Gd3ScO6 in R-3 was studied in DFT-r2SCAN, where its phonon contribution to the Helmholtz free energy (T = 50 K) equals 57 meV/atom, its phonon contribution to the Helmholtz free energy (T = 100 K) equals 55 meV/atom, its phonon contribution to the Helmholtz free energy (T = 200 K) equals 45 meV/atom, its phonon contribution to the Helmholtz free energy (T = 298 K) equals 27 meV/atom, its phonon contribution to the Helmholtz free energy (T = 600 K) equals -67 meV/atom and its phonon contribution to the Helmholtz free energy (T = 1000 K) equals -248 meV/atom.
Within r2SCAN+U and HSE06, V3MoP6O24 in P1, No. 1 (remark: signs depend on the cell's orientation) is found to have a piezoelectric tensor component e11 of -0.06 C m⁻², a piezoelectric tensor component e12 of -0.07 C m⁻², a piezoelectric tensor component e13 of -0.01 C m⁻², a piezoelectric tensor component e14 of -0.06 C m⁻², a piezoelectric tensor component e15 of 0.11 C m⁻² and a piezoelectric tensor component e16 of 0.13 C m⁻².
AgBS2O8 in P4/ncc was studied in DFT-r2SCAN, where its largest ωLO among the polar modes equals 1402 cm⁻¹.
Mobile holes (h⁺) in TlSe-type thallium indium diselenide was studied in r2SCAN + spin-orbit coupling (remark: The undoped crystal's own electrons and holes change the coefficient by 10 μV/K or more up to 10¹⁸ per cm³ at 900 K, and the second set's often at heavier doping and lower temperature too. Those values hang on the gap, and on giving electrons and holes the same relaxation time. r2SCAN usually makes a gap too narrow. HSE06 gives these bands a gap of 0.89 eV), where its maximum power factor per unit relaxation time (PF/τ) at 300 K equals 3.7 ×10¹⁰ W/(m K² s), its maximum power factor per unit relaxation time (PF/τ) at 600 K equals 9.2 ×10¹⁰ W/(m K² s) and its maximum power factor per unit relaxation time (PF/τ) at 900 K equals 15 ×10¹⁰ W/(m K² s).
Holes in CaAu2GeSe4 in I222 was studied in r2SCAN + spin-orbit coupling (remark: The undoped crystal's own electrons and holes change the coefficient by 10 μV/K or more up to 10¹⁸ per cm³ at 900 K, and the second set's often at heavier doping and lower temperature too. Those values hang on the gap, and on giving electrons and holes the same relaxation time. r2SCAN usually makes a gap too narrow. HSE06 gives these bands a gap of 1.52 eV), where its maximum power factor per unit relaxation time (PF/τ) at 300 K equals 4.2 ×10¹⁰ W/(m K² s), its maximum power factor per unit relaxation time (PF/τ) at 600 K equals 10 ×10¹⁰ W/(m K² s) and its maximum power factor per unit relaxation time (PF/τ) at 900 K equals 16 ×10¹⁰ W/(m K² s).
half-Heusler CoHfSb in F-43m, No. 216 was studied in DFT-r2SCAN (remark: signs depend on the cell's orientation), where its r41 (ionic) equals -0.95 pm/V.
Within r2SCAN+rVV10, VNiK2S4 in Fddd, No. 70 (at 300 K) is found to have a size of cubic forces relative to harmonic forces in per cent for classical thermal motion of 20, a percent of heat-carrying phonon scattering due to four-phonon processes of 15 and a wave-like tunneling share of κL in percent of 20.
Within r2SCAN+U and HSE06, TiFeBi2O6 in P1, No. 1 is found to have a largest ωLO among the polar modes of 692 cm⁻¹.
lithium titanium phosphate in R-3c, No. 167 was studied in DFT-r2SCAN, where its root-mean-square displacement of oxygen along the c axis at 298 K equals 0.102 angstrom and its rms thermal displacement of O atoms normal to the c axis at 298 K equals 0.099 angstrom.
Holes in AgZn2F5 in Cmcm was studied in HSE06 + spin-orbit coupling, where its S at carrier concentration 1e+18 cm⁻³ and T = 300 K equals 766 μV K⁻¹, its S at carrier concentration 1e+19 cm⁻³ and T = 300 K equals 568 μV K⁻¹, its S at carrier concentration 1e+20 cm⁻³ and T = 300 K equals 369 μV K⁻¹ and its S at carrier concentration 1e+21 cm⁻³ and T = 300 K equals 171 μV K⁻¹.
MoInZnF6 in P312, No. 149 (at 300 K) was studied in r2SCAN+U, where its phononic part of the thermal conductivity for heat flow along the crystallographic a axis equals 1.2 W/(m·K), its κph ∥ b equals 1.2 W/(m·K) and its κL along c equals 0.48 W/(m·K).
MgCaSrSi2O7 in P2_1, No. 4 (at 300 K) was studied in DFT-r2SCAN, where its grain-interior phonon thermal conductivity parallel to a at 100 nm grain size equals 0.91 W/(m·K), its κL along b in a single 100 nm grain equals 1.5 W/(m·K) and its lattice contribution to the thermal conductivity along c within one grain of size 100 nm equals 1.5 W/(m·K).
SrP3 in C2/m was studied in HSE06 + spin-orbit coupling, where its intrinsic S at 300 K equals -90 μV K⁻¹, its intrinsic S at 600 K equals -36 μV K⁻¹ and its intrinsic S at 900 K equals -26 μV K⁻¹.
Within DFT-r2SCAN, Sn3GeO8 in Immm is found to have a dE_g/dT due to thermal expansion at 300 K of -0.15 meV/K, an implicit (lattice dilation) part of the zero-point bandgap correction of -79 meV and a band gap shift at 300 K due to zero-point and thermal lattice expansion of -99 meV.
Ni2SbTe2 in P6_3/mmc, No. 194 was studied in DFT-r2SCAN, where its Tc with μ* = 0.10 equals 0.00 K and its Tc with μ* = 0.16 equals 0.00 K.
Within r2SCAN + spin-orbit coupling, CuBiLa2S5 in Pnma, No. 62 (remark: The undoped crystal's own electrons and holes change the coefficient by 10 μV/K or more up to 10¹⁸ per cm³ at 900 K, and the second set's often at heavier doping and lower temperature too. Those values hang on the gap, and on giving electrons and holes the same relaxation time. r2SCAN usually makes a gap too narrow. HSE06 gives these bands a gap of 1.56 eV) is found to have an intrinsic thermopower at 600 K with a scattering rate proportional to the density of states of -294 μV K⁻¹ and an intrinsic thermopower at 900 K with a scattering rate proportional to the density of states of -358 μV K⁻¹.